First-principles data

| compound | space group | case | theory | calculated direct gap Eg,dir [eV] | measured |
|---|---|---|---|---|---|
| beta-trimagnesium diarsenide | - | - | GW (G0W0 from PBE) | 1.506 | Mg3As2 (cubic, Ia-3): band gap = 2.6 eV |
| rock-salt NaCl | No. 225 | at 6 GPa | DFT-PBEsol | 5.694 | NaCl (Fm-3m) at ambient pressure: band gap = 8.97 eV |
| 2H-SiC | P63mc | +0.8% biaxial strain in the (0001) plane | DFT-r2SCAN | 4.380 | unstrained SiC (cubic, F-43m): smallest direct gap = 6.0 eV (300 K) |
| tetragonal platinous sulfide | - | -0.5% uniaxial strain along [001] | DFT-PBEsol | 0.554 | unstrained PtS (P42/mmc): band gap = 0.64 eV (thermal gap) |